DFT results

HSE06-D3(BJ)//r2SCAN+rVV10 gives the ligand transfer F* + Al(CH3)3 → CH3* + AlF(CH3)2, which hands CH3 to a top Hf atom (originally bonded to 6 F; already with 1 CH3 in place of as many F) on HfF4(100) slab (1.52 nm² cell) (remark: not checked against measurements) an energy of the deepest well located, relative to the separated reactants of -1.38 eV. RPBE//r2SCAN+rVV10 predicts that the ligand transfer F* + TiCl4 → Cl* + TiFCl3, which hands Cl to a top Cd atom (originally bonded to 7 F) on CdF2(111) (1.50 nm² cell) (remark: not checked against measurements) has an energy of the deepest well located, relative to the separated reactants of -0.58 eV and a reaction energy from the strongest-bound state located to the separated products of -0.19 eV. RPBE//r2SCAN+rVV10 predicts that the ligand transfer F* + Al(C2H5)3 → C2H5* + AlF(C2H5)2, which hands C2H5 to a top Al atom (originally bonded to 4 F and 2 O) on AlOF (amorphous) (1.39 nm² cell) (remark: not checked against measurements; one site of one small amorphous model; the starting site has a lower form) has an energy of the deepest well located, relative to the separated reactants of -0.67 eV and a reaction energy from the strongest-bound state located to the separated products of 0.77 eV. r2SCAN+rVV10 predicts that the ligand transfer F* + Al(CH3)3 → CH3* + AlF(CH3)2, which hands CH3 to a top Zn atom (originally bonded to 4 F and 1 O) on fluorinated wurtzite ZnO(10-10) with 11.9 F/nm² (1.34 nm² cell) (remark: not checked against measurements; the surface is metastable, as it has a lower form) has an energy of the deepest well located, relative to the separated reactants of -2.47 eV and a reaction energy from the strongest-bound state located to the separated products of 1.93 eV. RPBE//r2SCAN+rVV10 predicts that the ligand transfer F* + SiBr4 → Br* + SiFBr3, which hands Br to a top Ga atom (originally bonded to 3 F and 2 O) on fluorinated β-Ga2O3(010), with 11.6 F per nm² (1.37 nm² cell) (remark: not checked against measurements; the surface is metastable, as it has a lower form) has an energy of the deepest well located, relative to the separated reactants of -0.43 eV and a reaction energy from the strongest-bound state located to the separated products of -0.42 eV. r2SCAN+rVV10 predicts that the ligand transfer F* + SiHCl(CH3)2 → Cl* + SiHF(CH3)2, which hands Cl to a top Hf atom (originally bonded to 5 F and 1 O) on a-HfO2 with 6.7 F/nm² (1.19 nm² cell) (remark: not checked against measurements; one patch of a glass that a learned potential made; the surface is metastable, as it has a lower form) has an energy of the deepest well located, relative to the separated reactants of -1.31 eV and a reaction energy from the strongest-bound state located to the separated products of 1.17 eV. ωB97M-V//r2SCAN+rVV10 gives the ligand transfer F* + SnCl4 → Cl* + SnFCl3, which hands Cl to a top In atom (originally bonded to 6 F) on InF3(01-12) (1.17 nm² cell) (remark: not checked against measurements) an energy of the deepest well located, relative to the separated reactants of -1.67 eV and a reaction energy from the strongest-bound state located to the separated products of 1.69 eV. RPBE//r2SCAN+rVV10 predicts that the ligand transfer F* + Al(CH3)3 → CH3* + AlF(CH3)2, which hands CH3 to a top Al atom (originally bonded to 5 F) on five-coordinate site of α-AlF3(01-12) (1.92 nm² cell) (remark: not checked against measurements) has an energy of the deepest well located, relative to the separated reactants of -1.08 eV and a reaction energy from the strongest-bound state located to the separated products of 1.86 eV. HSE06-D3(BJ)//r2SCAN+rVV10 gives the ligand transfer F* + AlH(CH3)2 → H* + AlF(CH3)2, which hands H to a top Al atom (originally bonded to 2 O and 2 F) on a-Al2O3 with 7.2 F/nm² (1.11 nm² cell) (remark: not checked against measurements; one patch of a glass that a learned potential made; the surface is metastable, as it has a lower form) an energy of the deepest well located, relative to the separated reactants of -2.41 eV and a reaction energy from the strongest-bound state located to the separated products of 2.26 eV. RPBE//r2SCAN+rVV10 gives the ligand transfer F* + HCl → Cl* + HF, which hands Cl to a top Ga atom (originally bonded to 5 F) on GaF3(01-12) at its fivefold site (2.01 nm² cell) (remark: not checked against measurements) an energy of the deepest well located, relative to the separated reactants of -0.82 eV. r2SCAN+rVV10 gives the ligand transfer F* + BBr3 → Br* + BFBr2, which hands Br to a top La atom (originally bonded to 9 F) on LaF3(0001) slab (1.33 nm² cell) (remark: not checked against measurements) an energy of the deepest well located, relative to the separated reactants of -2.38 eV and a reaction energy from the strongest-bound state located to the separated products of 1.46 eV. RPBE//r2SCAN+rVV10 gives the ligand transfer F* + SiCl3(CH3) → Cl* + SiFCl2(CH3), which hands Cl to a top Sc atom (originally bonded to 5 F) on (100) ScF3 at the fivefold site (1.62 nm² cell) (remark: not checked against measurements) an energy of the deepest well located, relative to the separated reactants of -0.20 eV and a reaction energy from the strongest-bound state located to the separated products of 0.07 eV.